First-principles data

| Crystal | Symmetry | Case | experiment | Functional | Theoretical band gap [eV] |
|---|---|---|---|---|---|
| CO2 | P42/mnm | - | - | HSE | 1.88 |
| zincblende BeSe | F-43m | -2.4% uniaxial deformation along [111] | unstrained BeSe (F-43m): band gap 4.2 eV | GW (G0W0 from LDA) | 3.35 |
| GeSi5 | I-4m2 | 1 GPa | - | PBE0@PBE | 1.67 |
| MgCdW2O8 | P2 | on the lattice of MgZnW2O8 | - | GGA-PBE | 3.17 |
| AlB5N5P | P3m1 | - | - | HSEsol | 0.00 |
| VPtS4 | C2/m | constrained to the VPtSe4 lattice | - | vdW-DF2 | 0.00 |
| ordered Ga0.75Al0.25N | P3m1 | +1% (0001) biaxial strain, out-of-plane dimension fixed | Ga0.75Al0.25N (alloy, amorphous): optical gap 4.1 eV (film, from transmission cutoff near 300 nm, UV-visible transmission) | HSE06@PBE | 3.71 |
| ordered Mg0.5Zn0.5Se | Cm | +1.6% (100) biaxial strain, out-of-plane dimension fixed | - | HSE06@PBE | 2.76 |
| Sr2ScTaO6 | P4/mmm | constrained to the Sr2ScVO6 lattice | - | WC | 1.15 |
| Ca3Zn6As3BiP2 | P31m | - | - | GGA-PBE | 0.32 |
| Mg2ZnO3 | P-3m1 | -0.8% uniaxial deformation along [1-100] | - | HSE06@PBE | 5.01 |
| RhIrO4 | Pmn21 | +0.75% uniaxial strain along [100] | - | GGA-PBE | 0.00 |